Calculated properties

* Langmuir–Hinshelwood step H₂O₂* + Cl* → OOH* + HCl* on the (111) surface of Rh precovered with 6.0 Cl per nm², A = 1.01 nm²: rev-vdW-DF2 (remark: this method missed its lab check on clean surfaces' barriers; only an estimate, as no saddle converged; the clean surface's value is doubtful; the top lies below the separated reactants or products) ΔE_TS relative to the clean surface (gas-phase reference for both) 0.26 eV
* reaction chd* → cyclo[CH2CHCHCHCHCH]* + H* on Mo(110) precovered with 1.1 PhMe per nm², 1.75 nm² cell, chd: 1,3-cyclohexadiene: RPBE//rev-vdW-DF2 (remark: the clean surface's cell may differ in width) ΔE_TS relative to the clean surface (gas-phase reference for both) 0.12 eV